We ran TPSS on PbSi₂CGe₂ (Imm2) and found that its volume is 21.8 Å³ per atom. We ran PBE on DyVC4 (Pbam) and found that its lattice constant a is 7.492 Å, its lattice constant b is 10.07 Å and its lattice constant c is 3.015 Å. We ran r2SCAN on MnPt₃ (Pm-3m) (using the MnCo₃ cell parameters) and found that its density of states within about 0.2 eV of the Fermi level is 0.544 states/eV per atom, its spin polarisation near the Fermi level is 39.30 % and its largest spin moment on one atom is 3.229 μB. As measured, unstrained MnPt3 (Cu3Au type, Pm-3m) has an ordered moment of 3.6 μB (for Mn, 77 K, neutron diffraction and magnetization). When PbGeO₂ (Cm) is calculated with rev-vdW-DF2, the formation energy is -1.18 eV per atom. When V₃B₄ (Immm) (+0.8% equibiaxial strain in (001)) is calculated with PBEsol, the longest distance from B to its first shell of neighbours is 1.761 Å and the strain normal to the (001) plane is -0.290 %. When PtPdSi2 (P21/m) (-1% uniaxial strain along [100]) is calculated with PBEsol, the density of states within about 0.2 eV of the Fermi level is 0.235 states/eV per atom, the energy relative to the unstrained cell is 1.081 meV/atom and the uniaxial stress, positive in tension is -2.066 GPa. We ran PBE on Ca₄ZnO₅ (I4/mmm) (+1.5% uniaxial strain parallel to [001]) and found that its lattice constant a is 3.372 Å, its lattice constant c is 23.84 Å, its density is 3.746 g/cm³, its mean distance to the nearest neighbour is 2.286 Å, its shortest distance from O to its first shell of neighbours is 2.212 Å and its longest distance from O to its first shell of neighbours is 2.514 Å. We ran RPBE+D3 on Ga₃AlAs₄ (Amm2) (pressure: 8 GPa) (remark: doubtful) and found that its electron effective mass is 0.20 electron masses.